First-principles data

r²SCAN gives A15 Mo3Ga a theoretical density of 9.85 g cm⁻³, an energy above the convex hull of competing phases of -120 meV/atom, a cohesive energy Ec of 5.11 eV per atom and a density of states at the Fermi level of 0.44 per eV per atom. r²SCAN predicts that perovskite BiInO3 (Pna2_1) has a hole effective mass in the heaviest direction of 4.06 mₑ, an energy separation between the highest and second-highest valence bands at the VBM k-point of 0.00 eV, a minimum splitting between the top two valence bands near the VBM of 0.00 eV and an absolute VBM offset between spin channels of 0.00 eV. r²SCAN gives MgIr2O6 (P321) a computed energy gap of 0.00 eV. an optimally tuned hybrid (PBE-based) predicts that CH3NH3TlGe2Cl6 (P1) has a tuned fraction of short-range exact exchange of 40.1 % and a Wannier function spread (tuning orbital) of 1.43 Å². GGA-PBEsol predicts that La2CoCu2 (Cmcm) has a magnetic moment of 0.00 μB/atom. r2SCAN+rVV10 predicts that Sr3Te2Br2 (R-3m) has a theoretical density of 4.36 g cm⁻³, an energy above the convex hull of competing phases of 32 meV/atom and a cohesive energy Ec of 4.14 eV per atom. r²SCAN gives SrPd3O4 (Pm-3n) a theoretical density of 7.83 g cm⁻³, an energy above the convex hull of competing phases of -87 meV/atom and a cohesive energy Ec of 4.49 eV per atom. RPBE gives Pd2IrSbTe2 (001) (Pnma) (slab: large) a ΔE_H (RPBE) of -0.24 eV, a ΔE_S (RPBE) of 0.21 eV and a RPBE adsorption energy of H relative to that of S of -0.45 eV. r²SCAN predicts that Al3Cr4TiO12 (R-3) has a mean atomic volume of 9.3 Å³ per atom. r²SCAN predicts that TmTi31C32 (Cm) has a ΔEf of -0.87 eV per atom. r²SCAN gives SrPtZn (Pnma) a ΔEf of -0.77 eV per atom. r²SCAN gives LiCaBiMoO6 (110) (Pna2_1) an IP of 5.99 eV. r²SCAN predicts that Ir2Ga (20-1) (P2/m) has a surface energy σ of 1.77 J m-2. r2SCAN+rVV10 predicts that HfTiGe2AsTe (P4/nmm) has an incompressibility of 67 GPa. r2SCAN+D4 gives α-VTeO4 (P2_1/c) (remark: the magnetic order is undecided) a largest atom-resolved magnetic moment of 0.69 μB, a Js of 0.15 T and an energy of the lowest non-ferromagnetic order relative to the ferromagnetic state of 0.0 meV per magnetic atom. optB86b-vdW gives ThPa2Te9 (P2_1/c) a ΔEf of -0.81 eV per atom.